InP–In₀.₆₂₅Ga₀.₃₇₅As₀.₇₅P₀.₂₅ heterointerface, coherently strained to (001)-oriented InP by HSE06 + spin-orbit coupling -> conduction band offset E_c(In₀.₆₂₅Ga₀.₃₇₅As₀.₇₅P₀.₂₅) − E_c(InP) -0.255 eV, valence band offset E_v(InP) − E_v(In₀.₆₂₅Ga₀.₃₇₅As₀.₇₅P₀.₂₅) -0.365 eV, computed band gap E_g of InP 1.384 eV, computed band gap E_g of In₀.₆₂₅Ga₀.₃₇₅As₀.₇₅P₀.₂₅ 0.764 eV
InSb–InₓAl₁₋ₓSb (x = 0.625) heterointerface, coherently strained to (001)-oriented InSb by HSE06 + spin-orbit coupling -> conduction band offset E_c(In₀.₆₂₅Al₀.₃₇₅Sb) − E_c(InSb) 0.378 eV, valence band offset E_v(InSb) − E_v(In₀.₆₂₅Al₀.₃₇₅Sb) 0.073 eV, computed band gap E_g of InSb 0.077 eV, computed band gap E_g of In₀.₆₂₅Al₀.₃₇₅Sb 0.528 eV
AlSb–In₀.₇₅Al₀.₂₅As₀.₇₅Sb₀.₂₅ heterointerface, coherently strained to (110)-oriented GaSb by HSE06 + spin-orbit coupling -> conduction band offset E_c(In₀.₇₅Al₀.₂₅As₀.₇₅Sb₀.₂₅) − E_c(AlSb) -1.039 eV, valence band offset E_v(AlSb) − E_v(In₀.₇₅Al₀.₂₅As₀.₇₅Sb₀.₂₅) 0.121 eV, computed band gap E_g of AlSb 1.433 eV, computed band gap E_g of In₀.₇₅Al₀.₂₅As₀.₇₅Sb₀.₂₅ 0.515 eV
AlₓGa₁₋ₓSb (x = 0.1875)–InAs heterointerface, coherently strained to (001)-oriented InAs by HSE06 + spin-orbit coupling -> conduction band offset E_c(InAs) − E_c(Al₀.₁₈₇₅Ga₀.₈₁₂₅Sb) -1.035 eV, valence band offset E_v(Al₀.₁₈₇₅Ga₀.₈₁₂₅Sb) − E_v(InAs) 0.525 eV, computed band gap E_g of Al₀.₁₈₇₅Ga₀.₈₁₂₅Sb 0.810 eV, computed band gap E_g of InAs 0.300 eV
PbHfₓSn₁₋ₓO₃ (x = 0.75)–LaScₓLu₁₋ₓO₃ (x = 0.5) heterointerface, coherently strained to (001)-oriented PbHf₀.₇₅Sn₀.₂₅O₃ by a dielectric-dependent hybrid + spin-orbit coupling (remark: this method failed a lab check: barrier for electrons) -> conduction band offset E_c(LaSc₀.₅Lu₀.₅O₃) − E_c(PbHf₀.₇₅Sn₀.₂₅O₃) 2.237 eV
In₀.₆₈₇₅Ga₀.₃₁₂₅As₀.₀₆₂₅P₀.₇₅Sb₀.₁₈₇₅–CdS heterointerface, coherently strained to (110)-oriented InP by HSE06 + spin-orbit coupling (remark: this method failed a lab check: barrier for electrons) -> conduction band offset E_c(CdS) − E_c(In₀.₆₈₇₅Ga₀.₃₁₂₅As₀.₀₆₂₅P₀.₇₅Sb₀.₁₈₇₅) -0.225 eV
In₀.₁₂₅Al₀.₈₇₅As₀.₅P₀.₅–GaAs heterointerface, coherently strained to (001)-oriented GaAs by HSE06 + spin-orbit coupling -> conduction band offset E_c(GaAs) − E_c(In₀.₁₂₅Al₀.₈₇₅As₀.₅P₀.₅) 0.033 eV, valence band offset E_v(In₀.₁₂₅Al₀.₈₇₅As₀.₅P₀.₅) − E_v(GaAs) -0.681 eV, computed band gap E_g of In₀.₁₂₅Al₀.₈₇₅As₀.₅P₀.₅ 1.953 eV, computed band gap E_g of GaAs 1.304 eV
Al0.625Ga0.375P/Al0.5Ga0.5P on Al0.625Ga0.375P(110) by HSE06 + spin-orbit coupling -> conduction band offset E_c(Al₀.₅Ga₀.₅P) − E_c(Al₀.₆₂₅Ga₀.₃₇₅P) 0.065 eV, valence band offset E_v(Al₀.₆₂₅Ga₀.₃₇₅P) − E_v(Al₀.₅Ga₀.₅P) -0.071 eV, computed band gap E_g of Al₀.₆₂₅Ga₀.₃₇₅P 2.237 eV, computed band gap E_g of Al₀.₅Ga₀.₅P 2.231 eV
Al₀.₅Ga₀.₅As₀.₆₂₅Sb₀.₃₇₅–Al₀.₀₆₂₅Ga₀.₉₃₇₅As₀.₃₇₅Sb₀.₆₂₅ heterointerface, coherently strained to (001)-oriented InP by HSE06 + spin-orbit coupling -> conduction band offset E_c(Al₀.₀₆₂₅Ga₀.₉₃₇₅As₀.₃₇₅Sb₀.₆₂₅) − E_c(Al₀.₅Ga₀.₅As₀.₆₂₅Sb₀.₃₇₅) -0.270 eV, valence band offset E_v(Al₀.₅Ga₀.₅As₀.₆₂₅Sb₀.₃₇₅) − E_v(Al₀.₀₆₂₅Ga₀.₉₃₇₅As₀.₃₇₅Sb₀.₆₂₅) -0.405 eV, computed band gap E_g of Al₀.₅Ga₀.₅As₀.₆₂₅Sb₀.₃₇₅ 1.388 eV, computed band gap E_g of Al₀.₀₆₂₅Ga₀.₉₃₇₅As₀.₃₇₅Sb₀.₆₂₅ 0.713 eV
Al0.3125Ga0.6875N/GaN on AlN(0001) by HSE06 + spin-orbit coupling -> conduction band offset E_c(GaN) − E_c(Al₀.₃₁₂₅Ga₀.₆₈₇₅N) -0.369 eV, computed band gap E_g of Al₀.₃₁₂₅Ga₀.₆₈₇₅N 3.965 eV, computed band gap E_g of GaN 3.325 eV
InₓGa₁₋ₓSb (x = 0.875)–InₓAl₁₋ₓSb (x = 0.625) heterointerface, coherently strained to (110)-oriented InAs₀.₃₁₂₅Sb₀.₆₈₇₅ by HSE06 + spin-orbit coupling -> conduction band offset E_c(In₀.₆₂₅Al₀.₃₇₅Sb) − E_c(In₀.₈₇₅Ga₀.₁₂₅Sb) 0.414 eV, valence band offset E_v(In₀.₈₇₅Ga₀.₁₂₅Sb) − E_v(In₀.₆₂₅Al₀.₃₇₅Sb) 0.256 eV, computed band gap E_g of In₀.₆₂₅Al₀.₃₇₅Sb 0.755 eV
AlₓGa₁₋ₓAs (x = 0.375)–Al₀.₅₆₂₅Ga₀.₄₃₇₅As₀.₆₈₇₅P₀.₃₁₂₅ heterointerface, coherently strained to (001)-oriented GaAs by HSE06 + spin-orbit coupling -> conduction band offset E_c(Al₀.₅₆₂₅Ga₀.₄₃₇₅As₀.₆₈₇₅P₀.₃₁₂₅) − E_c(Al₀.₃₇₅Ga₀.₆₂₅As) -0.133 eV, valence band offset E_v(Al₀.₃₇₅Ga₀.₆₂₅As) − E_v(Al₀.₅₆₂₅Ga₀.₄₃₇₅As₀.₆₈₇₅P₀.₃₁₂₅) 0.211 eV, computed band gap E_g of Al₀.₃₇₅Ga₀.₆₂₅As 1.812 eV, computed band gap E_g of Al₀.₅₆₂₅Ga₀.₄₃₇₅As₀.₆₈₇₅P₀.₃₁₂₅ 1.890 eV
GaAs–In₀.₁₈₇₅Al₀.₆₂₅Ga₀.₁₈₇₅P heterointerface, coherently strained to (110)-oriented GaAs by HSE06 + spin-orbit coupling -> conduction band offset E_c(In₀.₁₈₇₅Al₀.₆₂₅Ga₀.₁₈₇₅P) − E_c(GaAs) 0.076 eV, valence band offset E_v(GaAs) − E_v(In₀.₁₈₇₅Al₀.₆₂₅Ga₀.₁₈₇₅P) 0.741 eV, computed band gap E_g of GaAs 1.304 eV, computed band gap E_g of In₀.₁₈₇₅Al₀.₆₂₅Ga₀.₁₈₇₅P 2.122 eV
InₓAl₁₋ₓSb (x = 0.375)–InAs₁₋ₓPₓ (x = 0.5) heterointerface, coherently strained to (001)-oriented GaSb by HSE06 + spin-orbit coupling -> conduction band offset E_c(InAs₀.₅P₀.₅) − E_c(In₀.₃₇₅Al₀.₆₂₅Sb) -1.158 eV, valence band offset E_v(In₀.₃₇₅Al₀.₆₂₅Sb) − E_v(InAs₀.₅P₀.₅) 0.589 eV, computed band gap E_g of In₀.₃₇₅Al₀.₆₂₅Sb 1.180 eV, computed band gap E_g of InAs₀.₅P₀.₅ 0.610 eV
In0.375Ga0.625As0.375Sb0.625/GaSb on GaSb(001) by HSE06 + spin-orbit coupling -> conduction band offset E_c(GaSb) − E_c(In₀.₃₇₅Ga₀.₆₂₅As₀.₃₇₅Sb₀.₆₂₅) 0.446 eV, valence band offset E_v(In₀.₃₇₅Ga₀.₆₂₅As₀.₃₇₅Sb₀.₆₂₅) − E_v(GaSb) -0.141 eV, computed band gap E_g of In₀.₃₇₅Ga₀.₆₂₅As₀.₃₇₅Sb₀.₆₂₅ 0.284 eV, computed band gap E_g of GaSb 0.589 eV
SrZrₓGe₁₋ₓO₃ (x = 0.25)–CaGeO₃ heterointerface, coherently strained to (001)-oriented YGaO₃ by a dielectric-dependent hybrid + spin-orbit coupling (remark: this method failed a lab check: barrier for electrons) -> conduction band offset E_c(CaGeO₃) − E_c(SrZr₀.₂₅Ge₀.₇₅O₃) -0.829 eV